Computed values

compound	system	functional	remark	mean QTAIM charge of the cations in cation plane 7 from the surface at the positive end of the polarization [e]	mean QTAIM charge of the cations in cation plane 8 from the surface at the positive end of the polarization [e]
a free-standing (011) film of 8 cation layers cut from polar orthorhombic (Pca21) HfO2	polar axis c, with 3 × (O replaced by 2 F) on each face per 37 Å² cell	r²SCAN+rVV10	not checked against measurements	2.71	2.71